Simulation summary

diamond cubic Si [No. 227], defect pair of substitutional Sn and substitutional Pt, in its lowest form at each charge / DFT (r2SCAN) (remark: the spin is unsure) / lowest principal elastic dipole moment at charge 0 (positive sign: defect expands the lattice): -0.6 eV / middle principal value of the elastic dipole tensor P_ij at q = 0 (positive = expands the crystal): 1.2 eV / largest principal value of the elastic dipole tensor in charge state 0 (positive for lattice expansion): 16.6 eV
wurtzite AlN [No. 186], defect pair of a Zr substitutional on Al and a Sc substitutional on Al, in its lowest form at each charge / DFT (r2SCAN) (remark: not checked against measurements) / min eig(P_ij), elastic dipole tensor, q = +1, E_F − E_VBM = 0 (positive for expansion): 18.8 eV / intermediate principal value of the elastic dipole tensor (positive = expansive) for charge state +1, Fermi level at the VBM: 20.8 eV / highest elastic dipole principal value for the defect with charge +1, Fermi level at the top of the valence band (expansion positive): 21.6 eV
corundum (Al2O3), defect pair of a Mg substitutional on Al and a La substitutional on Al, in its lowest form at each charge / hybrid DFT (HSE06) (remark: the supercell may bias an open shell's anisotropy; not checked against measurements) / lowest principal elastic dipole moment at charge 0 (positive sign: defect expands the lattice): 25.4 eV / middle principal value of the elastic dipole tensor P_ij at q = 0 (positive = expands the crystal): 35.9 eV / largest principal value of the elastic dipole tensor in charge state 0 (positive for lattice expansion): 42.8 eV
alpha-quartz SiO2 [No. 154], defect pair of a Zr substitutional on Si and a S substitutional on O, in its lowest form at each charge / DD-r2SCAN (remark: depends on the cell's size; not checked against measurements) / min eig(P_ij), elastic dipole tensor, q = +2, E_F − E_VBM = 0 (positive for expansion): -13.7 eV / intermediate principal value of the elastic dipole tensor (positive = expansive) for charge state +2, Fermi level at the VBM: 3.7 eV / highest elastic dipole principal value for the defect with charge +2, Fermi level at the top of the valence band (expansion positive): 20.2 eV
rutile GeO2 [No. 136], Cr substitutional on Ge, in its lowest form at each charge / hybrid DFT (HSE06) (remark: the supercell may bias an open shell's anisotropy; not checked against measurements) / min eig(P_ij), elastic dipole tensor, q = +1, E_F − E_VBM = 0 (positive for expansion): -2.9 eV / intermediate principal value of the elastic dipole tensor (positive = expansive) for charge state +1, Fermi level at the VBM: -0.6 eV / highest elastic dipole principal value for the defect with charge +1, Fermi level at the top of the valence band (expansion positive): 1.9 eV
4H-SiC, defect pair of a Ga substitutional on Si and a F substitutional on C, in its lowest form at each charge / DD-r2SCAN (remark: not checked against measurements) / lowest principal elastic dipole moment at charge 0 (positive sign: defect expands the lattice): -1.6 eV / middle principal value of the elastic dipole tensor P_ij at q = 0 (positive = expands the crystal): 10.5 eV / largest principal value of the elastic dipole tensor in charge state 0 (positive for lattice expansion): 27.0 eV
m-HfO2, defect pair of a C substitutional on O and a Ba substitutional on Hf, in its lowest form at each charge / DFT (r2SCAN) (remark: not checked against measurements) / min eig(P_ij), elastic dipole tensor, q = +2, E_F − E_VBM = 0 (positive for expansion): 14.6 eV / intermediate principal value of the elastic dipole tensor (positive = expansive) for charge state +2, Fermi level at the VBM: 23.8 eV / highest elastic dipole principal value for the defect with charge +2, Fermi level at the top of the valence band (expansion positive): 34.6 eV
wurtzite GaN, defect pair of a H interstitial defect and a Mn substitutional on Ga, in its lowest form at each charge / DFT (r2SCAN) (remark: the pair may not be bound; not checked against measurements) / min eig(P_ij), elastic dipole tensor, q = +2, E_F − E_VBM = 0 (positive for expansion): 9.0 eV / intermediate principal value of the elastic dipole tensor (positive = expansive) for charge state +2, Fermi level at the VBM: 9.0 eV / highest elastic dipole principal value for the defect with charge +2, Fermi level at the top of the valence band (expansion positive): 10.4 eV
wurtzite ZnO, Cr substitutional on Zn, in its lowest form at each charge / DFT (r2SCAN) (remark: not checked against measurements) / min eig(P_ij), elastic dipole tensor, q = +1, E_F − E_VBM = 0 (positive for expansion): -0.3 eV / intermediate principal value of the elastic dipole tensor (positive = expansive) for charge state +1, Fermi level at the VBM: 1.7 eV / highest elastic dipole principal value for the defect with charge +1, Fermi level at the top of the valence band (expansion positive): 5.4 eV
cubic BN, defect pair of a vacant N site and a Mg substitutional on B, in its lowest form at each charge / DFT (r2SCAN) (remark: not checked against measurements) / min eig(P_ij), elastic dipole tensor, q = -1, E_F − E_VBM = 0 (positive for expansion): 8.3 eV / intermediate principal value of the elastic dipole tensor (positive = expansive) for charge state -1, Fermi level at the VBM: 9.4 eV / highest elastic dipole principal value for the defect with charge -1, Fermi level at the top of the valence band (expansion positive): 27.8 eV
bixbyite In2O3 [No. 206], defect pair of a N substitutional on O and a Mg substitutional on In, in its lowest form at each charge / DD-r2SCAN (remark: the pair may not be bound; the supercell may bias an open shell's anisotropy; not checked against measurements) / min eig(P_ij), elastic dipole tensor, q = -1, E_F − E_VBM = 0 (positive for expansion): -1.3 eV / intermediate principal value of the elastic dipole tensor (positive = expansive) for charge state -1, Fermi level at the VBM: -1.1 eV / highest elastic dipole principal value for the defect with charge -1, Fermi level at the top of the valence band (expansion positive): 0.3 eV
rock-salt MgO, defect pair of a Sc substitutional on Mg and a B substitutional on Mg, in its lowest form at each charge / DFT (r2SCAN) (remark: not checked against measurements) / min eig(P_ij), elastic dipole tensor, q = +2, E_F − E_VBM = 0 (positive for expansion): 6.5 eV / intermediate principal value of the elastic dipole tensor (positive = expansive) for charge state +2, Fermi level at the VBM: 6.5 eV / highest elastic dipole principal value for the defect with charge +2, Fermi level at the top of the valence band (expansion positive): 12.5 eV
HfSiO4 [I41/amd], Al on Si's site next to Ti on Hf's site, in its lowest form at each charge / HSEsol (remark: the supercell may bias an open shell's anisotropy; not checked against measurements) / lowest principal elastic dipole moment at charge 0 (positive sign: defect expands the lattice): -7.4 eV / middle principal value of the elastic dipole tensor P_ij at q = 0 (positive = expands the crystal): -1.6 eV / largest principal value of the elastic dipole tensor in charge state 0 (positive for lattice expansion): 3.8 eV